a-Al<sub>2</sub>O<sub>3</sub> on a-InGaZnO<sub>4</sub>, Al atom (bonded to 3 O at 1.70 to 1.81 Å and 1 N at 1.86 Å; bonded to the added N; 2.0 Å into the amorphous Al2O3 from the interface) at an O vacancy with added N (charge 0; spin moment 1 μB; 1.4 Å into the amorphous Al2O3 from the interface) in a stack by HSE06 ΔSCF (remark: atoms' shifts narrowly missed their lab check; one small model of the interface; the mean of any spin-split line; the frozen core made Al's shifts 12% off in test molecules) → Al 2p core-level shift with respect to the mean binding energy in the interior of a-Al<sub>2</sub>O<sub>3</sub> without the defect -0.51 eV
Al<sub>2</sub>O<sub>3</sub>/4H-SiC(0001) stack, Al atom (bonded to 3 O at 1.81 to 1.91 Å and 1 Al at 2.48 Å; 1.9 Å from the defect's centre; 5.0 Å into the amorphous Al2O3 from the interface at the C face (000-1) of 4H-SiC) at an O vacancy (charge 0; 5.3 Å into the amorphous Al2O3 from the interface at the C face (000-1) of 4H-SiC) in a stack by r2SCAN ΔSCF on HSE06 geometries (remark: atoms' shifts narrowly missed their lab check; one small model of the interface; the frozen core made Al's shifts 12% off in test molecules) → Al 2p BE shift vs. the same atom without the defect -1.57 eV
amorphous Al2O3 on amorphous InGa3Zn2O8, Al atom (bonded to 5 O at 1.78 to 2.02 Å; 4.0 Å from the defect's centre; 0.1 Å into the amorphous InGa3Zn2O8 from the interface) at an O vacancy with added S (charge +6; 0.3 Å into the amorphous InGa3Zn2O8 from the interface) in a stack by PBEsol ΔSCF on HSE06 geometries (remark: atoms' shifts narrowly missed their lab check; one small model of the interface; includes a wider rearrangement of the stack; an unsure alignment; atoms move off their sites; the passivant doesn't stay bonded at the defect; the frozen core made Al's shifts 12% off in test molecules; includes this model's interface dipole) → Al 2p core-level shift with respect to the mean binding energy in the interior of a-Al<sub>2</sub>O<sub>3</sub> without the defect 0.52 eV, aluminum 2p chemical shift excluding final-state screening, referred to the average photoemission line inside the amorphous Al<sub>2</sub>O<sub>3</sub> film without the defect 0.75 eV, core-hole screening part of the aluminum 2p XPS peak shift from the mean position inside the defect-free amorphous Al<sub>2</sub>O<sub>3</sub> layer -0.23 eV
m-HfO<sub>2</sub>(001) between two Ti<sub>3</sub>AlC(001) contacts, Al atom (bonded to 8 Ti at 2.65 to 2.81 Å and 1 Y at 3.41 Å; bonded to the added Y; 0.3 Å into the electrode from the electrode's outer plane) at Y on Hf's site (2.9 Å into the monoclinic HfO2(001) from the electrode's outer plane) in a stack by r2SCAN ΔSCF (remark: atoms' shifts narrowly missed their lab check; one small model of the interface; the stack's own moments are left out; the frozen core made Al's shifts 12% off in test molecules) → Al 2p BE shift vs. the same atom without the defect -0.08 eV
cubic diamond (carbon), Be<sub>C</sub>–Al<sub>C</sub> center, charge -1, atom: Al with 6 C at 1.86 to 2.25 Å and 1 Be at 1.96 Å, part of the defect by r2SCAN ΔSCF (remark: such values missed their lab check, which had only other elements; one k-point can split like atoms by about 0.3 eV) → Al 2p core-level binding energy shift relative to substitutional Al on the C site in charge state -1 1.37 eV, initial-state term of ΔE<sub>B</sub>(Al 2p) (reference: Al on the C site, defect charge -1) 1.41 eV, core-hole screening contribution to the Al 2p binding-energy shift with respect to substitutional Al_C with charge -1 -0.04 eV
gallium mononitride, Ca<sub>Ga</sub>–Al<sub>Ga</sub> center, charge -1, atom: Al with 4 N at 1.83 to 1.91 Å, part of the defect by r2SCAN ΔSCF (remark: such values missed their lab check, which had only other elements) → Al 2p core-level binding energy shift relative to substitutional Al on the Ga site in charge state 0 -0.59 eV, initial-state term of ΔE<sub>B</sub>(Al 2p) (reference: Al on the Ga site, defect charge 0) -0.58 eV, core-hole screening contribution to the Al 2p binding-energy shift with respect to substitutional Al_Ga with charge 0 -0.01 eV
amorphous Al2O3 on amorphous SiO2, Al atom (bonded to 4 O at 1.72 to 1.80 Å; 2.0 Å from the defect's centre; 3.2 Å into the amorphous Al2O3 from the interface) at an O vacancy with added 2 H (charge +4; 2.4 Å into the amorphous Al2O3 from the interface) in a stack by HSE06 ΔSCF (remark: atoms' shifts narrowly missed their lab check; one small model of the interface; includes a wider rearrangement of the stack; an unsure alignment; atoms move off their sites; the passivant doesn't stay bonded at the defect; the frozen core made Al's shifts 12% off in test molecules) → Al 2p core-level shift with respect to the mean binding energy in the interior of a-Al<sub>2</sub>O<sub>3</sub> without the defect 1.64 eV